Calculated properties

HSE06 on r2SCAN geometries run on amorphous Ga2O3, Ga atom (bonded to 4 O; 3.41 Å from the defect) at an O vacancy (charge 0; the missing O was bonded to 3 Ga; nearest metals Ga at 1.4 Å, Ga at 1.5 Å, Ga at 2.8 Å, Ga at 3.2 Å and Ga at 3.3 Å) (remark: such values missed their lab check; a learned potential made the glass) finished: quadrupole coupling C_Q of ⁷¹Ga = 10.9 MHz
LAK on r2SCAN geometries run on a-Ga-Zn-O (cation ratio Ga:Zn = 2:1), Ga atom (bonded to 4 O at 1.83 to 1.88 Å), quenched, defect-free, sample ID 6 (remark: such values missed their lab check; a learned potential made the glass) finished: quadrupole coupling C_Q of ⁷¹Ga = -21.2 MHz
LAK on r2SCAN geometries run on amorphous In-Ga oxide (In:Ga = 1:2), Ga atom (neighbours O at 1.86, 1.91, 2.10 and 2.22 Å; H at 1.55 Å; nearest metal Ga at 2.90 Å; 1.55 Å from the defect) at an O vacancy holding two H (charge +2; as one H on metal and a hydroxyl; the missing O was bonded to 2 In and 1 Ga; nearest metals Ga at 1.9 Å, In at 2.7 Å, Ga at 3.0 Å, Ga at 3.2 Å and In at 3.4 Å) (remark: such values missed their lab check; a learned potential made the glass) finished: quadrupole coupling C_Q of ⁷¹Ga = -37.5 MHz, field-gradient asymmetry η = 0.56
LAK on r2SCAN geometries run on amorphous multicomponent oxide with In, Ga and Zn cations in a mole ratio of 3:2:1, Ga atom (bonded to 4 O at 1.79 to 1.91 Å), quenched, defect-free, sample ID 7 (remark: such values missed their lab check; a learned potential made the glass; the sign means little, as η is near 1) finished: quadrupole coupling C_Q of ⁷¹Ga = 22.8 MHz
LAK on r2SCAN geometries run on amorphous multicomponent oxide with In, Ga and Zn cations in a mole ratio of 2:1:2, Ga atom (bonded to 4 O and 1 H; to 4 O without the defect; 1.92 Å from the defect) at interstitial H (charge -1; as H on metal; nearest metals Ga at 1.6 Å, Ga at 1.9 Å, Zn at 3.1 Å, In at 3.1 Å and Ga at 3.4 Å) (remark: such values missed their lab check; a learned potential made the glass; usually not the lowest form at this charge; includes a lasting rearrangement of the glass) finished: quadrupole coupling C_Q of ⁷¹Ga = -21.1 MHz
LAK on r2SCAN geometries run on a-In-Ga-O (cation ratio In:Ga = 1:5), Ga atom (with a share of the trapped electrons; neighbours O at 1.85, 1.89 and 1.91 Å; nearest metal Ga at 2.39 Å; 1.63 Å from the defect) at an O vacancy holding one H (charge -1; as H on metal; the missing O was bonded to 1 In and 2 Ga; nearest metals Ga at 1.4 Å, Ga at 1.6 Å, In at 2.4 Å, Ga at 2.9 Å and Ga at 3.4 Å) (remark: such values missed their lab check; a learned potential made the glass; metals trap two of the electrons, and in HSE06 such forms are almost never as stable as charge +1) finished: quadrupole coupling C_Q of ⁷¹Ga = -20.4 MHz, field-gradient asymmetry η = 0.82
HSE06 on r2SCAN geometries run on amorphous Ga-Zn oxide (Ga:Zn = 5:1), Ga atom (bonded to 4 O; 3.73 Å from the defect) at an O vacancy (charge 0; the missing O was bonded to 3 Ga; nearest metals Ga at 1.6 Å, Ga at 1.6 Å, Ga at 2.9 Å, Zn at 3.7 Å and Ga at 3.7 Å) (remark: such values missed their lab check; a learned potential made the glass) finished: quadrupole coupling C_Q of ⁷¹Ga = 11.0 MHz
r2SCAN meta-GGA run on amorphous Ga-Zn oxide (Ga:Zn = 1:1), Ga atom (bonded to 4 O; 3.81 Å from the defect) at an O vacancy holding one H (charge -1; as H on metal; the missing O was bonded to 1 Ga and 3 Zn; nearest metals Zn at 1.7 Å, Ga at 1.7 Å, Zn at 1.8 Å, Zn at 2.1 Å and Zn at 3.7 Å) (remark: such values missed their lab check; a learned potential made the glass; it may ionize in a larger cell; metals trap two of the electrons) finished: quadrupole coupling C_Q of ⁷¹Ga = -11.3 MHz, field-gradient asymmetry η = 0.51
LAK on r2SCAN geometries run on amorphous In-Ga-Zn oxide (In:Ga:Zn = 5:1:3), Ga atom (bonded to 4 O at 1.86 to 1.89 Å), defect-free, quenched sample 6 (remark: such values missed their lab check; a learned potential made the glass) finished: quadrupole coupling C_Q of ⁷¹Ga = -8.9 MHz
HSE06 on r2SCAN geometries run on amorphous In-Ga-Zn oxide (In:Ga:Zn = 4:1:1), Ga atom (bonded to 5 O; 3.87 Å from the defect) at an O vacancy with one H 4.1 Å away (charge -1; as H on metal; the missing O was bonded to 3 In and 1 Ga; the metals nearest to the vacant site are In at 1.6 Å, In at 1.7 Å, In at 2.5 Å, In at 3.3 Å and In at 3.4 Å) (remark: such values missed their lab check; a learned potential made the glass; it may ionize in a larger cell; metals trap two of the electrons, and in HSE06 such forms are almost never as stable as charge +1) finished: quadrupole coupling C_Q of ⁷¹Ga = 14.7 MHz
LAK on r2SCAN geometries run on amorphous multicomponent oxide with In, Ga and Zn cations in a mole ratio of 2:3:1, Ga atom (bonded to 4 O; 2.84 Å from the defect) at an O vacancy (charge 0; the missing O was bonded to 2 In and 1 Ga; nearest metals Ga at 1.5 Å, In at 1.7 Å, In at 2.5 Å, Ga at 2.8 Å and Zn at 3.1 Å) (remark: such values missed their lab check; a learned potential made the glass) finished: quadrupole coupling C_Q of ⁷¹Ga = -4.9 MHz
r2SCAN meta-GGA run on amorphous multicomponent oxide with In, Ga and Zn cations in a mole ratio of 1:4:1, Ga atom (bonded to 4 O; to 5 O without the defect; 2.48 Å from the defect) at interstitial H (charge -1; as a hydroxyl; nearest metals Ga at 2.5 Å, Zn at 2.5 Å, Ga at 2.5 Å, Ga at 2.5 Å and Ga at 2.7 Å) (remark: such values missed their lab check; a learned potential made the glass; metals trap two of the electrons, and in HSE06 such forms are almost never as stable as charge +1; includes a lasting rearrangement of the glass) finished: quadrupole coupling C_Q of ⁷¹Ga = -29.2 MHz, field-gradient asymmetry η = 0.56
r2SCAN meta-GGA run on a-In-Ga-O (cation ratio In:Ga = 1:1), Ga atom (with a share of the trapped electrons; neighbours O at 1.90, 1.92 and 1.92 Å; nearest metal Ga at 3.08 Å; 1.56 Å from the defect) at an O vacancy with one H 2.6 Å away (charge -1; as H on metal; the missing O was bonded to 2 In and 1 Ga; the metals nearest to the vacant site are Ga at 1.6 Å, In at 1.9 Å, In at 2.0 Å, Ga at 3.6 Å and In at 3.7 Å) (remark: such values missed their lab check; a learned potential made the glass; metals trap two of the electrons, and in HSE06 such forms are almost never as stable as charge +1) finished: quadrupole coupling C_Q of ⁷¹Ga = -13.2 MHz, field-gradient asymmetry η = 0.73
LAK on r2SCAN geometries run on a-In-Ga-O (cation ratio In:Ga = 2:1), Ga atom (bonded to 5 O; 3.13 Å from the defect) at interstitial H (charge +1; as a hydroxyl; nearest metals In at 2.4 Å, In at 2.4 Å, In at 3.0 Å, Ga at 3.1 Å and Ga at 3.1 Å) (remark: such values missed their lab check; a learned potential made the glass) finished: quadrupole coupling C_Q of ⁷¹Ga = -18.1 MHz
r2SCAN meta-GGA run on amorphous InGaZnO4 (cooled at 3 K/ps), Ga atom (bonded to 4 O; 3.81 Å from the defect) at an O vacancy holding one H (charge -1; as H on metal; the missing O was bonded to 1 In, 1 Ga and 1 Zn; nearest metals Ga at 1.6 Å, In at 1.9 Å, Zn at 1.9 Å, Ga at 3.2 Å and In at 3.5 Å) (remark: such values missed their lab check; a learned potential made the glass; metals trap two of the electrons, and in HSE06 such forms are almost never as stable as charge +1; includes a lasting rearrangement of the glass) finished: quadrupole coupling C_Q of ⁷¹Ga = -10.0 MHz, field-gradient asymmetry η = 0.60
HSE06 on r2SCAN geometries run on amorphous multicomponent oxide with In, Ga and Zn cations in a mole ratio of 5:1:6, Ga atom (bonded to 5 O; to 4 O without the defect; 3.48 Å from the defect) at an O vacancy (charge 0; the missing O was bonded to 4 Zn; nearest metals Zn at 1.6 Å, Zn at 1.6 Å, Zn at 1.7 Å, Zn at 2.1 Å and Ga at 3.5 Å) (remark: such values missed their lab check; a learned potential made the glass; the sign means little, as η is near 1) finished: quadrupole coupling C_Q of ⁷¹Ga = -13.9 MHz
r2SCAN meta-GGA run on a-Ga-Zn-O (cation ratio Ga:Zn = 1:2), Ga atom (bonded to 4 O; 3.26 Å from the defect) at interstitial H (charge -1; as H on metal; nearest metals Zn at 1.6 Å, Zn at 1.7 Å, Zn at 2.9 Å, Zn at 3.1 Å and Ga at 3.2 Å) (remark: such values missed their lab check; a learned potential made the glass; usually not the lowest form at this charge) finished: quadrupole coupling C_Q of ⁷¹Ga = -17.8 MHz, field-gradient asymmetry η = 0.72
HSE06 on r2SCAN geometries run on amorphous multicomponent oxide with In, Ga and Zn cations in a mole ratio of 1:2:1, Ga atom (bonded to 4 O; 3.49 Å from the defect) at an O vacancy with two H 2.2 and 4.7 Å away (charge +2; as one H on metal and a hydroxyl; the missing O was bonded to 2 In, 1 Ga and 1 Zn; the metals nearest to the vacant site are Zn at 2.0 Å, Ga at 2.1 Å, In at 2.5 Å, In at 2.9 Å and Ga at 3.2 Å) (remark: such values missed their lab check; a learned potential made the glass) finished: quadrupole coupling C_Q of ⁷¹Ga = 13.5 MHz